{"formula": "Mn4Fe6O15", "sg": "C2/c", "xc": "r2SCAN+U", "E_f [eV per atom]": -1.80}
{"formula": "Cr₄B", "sg": "#47", "xc": "r²SCAN", "computed energy band gap [eV]": 0.00}